Simulation summary

Ba2ZnB6O12 (P-1); G0W0 with the Bethe-Salpeter equation (from r2SCAN) (remark: estimated for the indirect exciton, with the direct one at 6.92 eV); computed optical gap E_opt from G_0W_0 plus the Bethe-Salpeter equation: 6.60 eV
rubidium sodium lead telluride RbNaPbTe2 (I-4m2); HSEsol; formation enthalpy: -0.75 eV atom⁻¹
Y-Fe-Co compound Y2Fe8Co9 (R-3m); r2SCAN; magnetization M: 1.91 μ_B/atom
Nb-Ir-Al compound Nb2IrAl3 (P6_3/mmc); r2SCAN; formation enthalpy: -0.70 eV atom⁻¹
Ruddlesden-Popper K3Cu2F7; r2SCAN; formation enthalpy: -2.47 eV atom⁻¹
radium actinium bismuth oxide Ra2AcBiO6 (I4/m); r2SCANh; computed direct gap E_g^dir: 3.80 eV; volumetric mass density: 9.03 g/cm³; formation energy with respect to competing phases: -75 meV atom⁻¹
manganese rhenium bromide MnReBr6 (P-31m); r2SCAN+U+rVV10; formation enthalpy: -0.71 eV atom⁻¹
manganese palladium fluoride MnPdF6 (P312); r2SCAN+U; volumetric mass density: 4.64 g/cm³
cesium cobalt iron oxide CsCoFeO4 (R3); HSE06; computed band-gap energy: 2.92 eV
cobalt fluoride Co3F4 (Fd-3m); r2SCAN+U; average volume per atom: 12.5 Å³/atom
magnesium thorium oxide MgThO3 (R3c); r2SCAN; average volume per atom: 12.6 Å³/atom
magnesium manganese silicide MgMn6Si6 (P6/mmm); r2SCAN; computed band-gap energy: 0.00 eV
Nb-Ni-Pd compound NbNiPd (Imm2); r2SCAN; formation enthalpy: -0.29 eV atom⁻¹
thallium selenate (C2); r2SCAN+rVV10; magnetization M: 0.00 μ_B/atom
ordered Hf0.5Ti0.5Ru (P4/mmm); r2SCAN; volumetric mass density: 11.37 g/cm³; formation energy with respect to competing phases: 30 meV atom⁻¹; E_coh per atom: 6.73 eV atom⁻¹; DOS(E_F): 0.19 per eV per atom
BeC3N2 (P21); r2SCAN; volumetric mass density: 2.57 g/cm³; E_coh per atom: 6.37 eV atom⁻¹; DOS(E_F): 0.019 per eV per atom
KB2H7 (P212121); r2SCAN; ε_∞ (r2SCAN): 2.30
BaCuO2 (Cmcm); constrained RPA (on PBEsol's bands without spin); cRPA Hubbard U for the frontier d bands: 2.7 eV; cRPA U/W ratio of the frontier d bands: 2.93; ratio of the intersite electron-transfer energy cost to the hopping-induced orbital broadening: 3.94
Ba3Fe2O7 (Cmce); r2SCAN+U; formation enthalpy: -2.33 eV atom⁻¹
strontium chromium fluoride SrCrF4 (I4/mcm); r2SCAN+U; formation enthalpy: -3.50 eV atom⁻¹
Sr2CoSbO6 (P-1); r2SCAN; net magnetization: 0.00 T
cadmium fluoride (R-3m); r2SCAN+rVV10; bulk modulus B: 55 GPa [measured: CdF2 (fluorite, Fm-3m): bulk modulus 100.53 GPa (295 K, isothermal, ultrasonic pulse)]
silver copper platinum oxide Ag2CuPtO4 (P2/m); r2SCAN; volumetric mass density: 8.50 g/cm³; formation energy with respect to competing phases: -14 meV atom⁻¹; E_coh per atom: 3.84 eV atom⁻¹
LiNiAl (Fdd2); r2SCAN; average volume per atom: 12.0 Å³/atom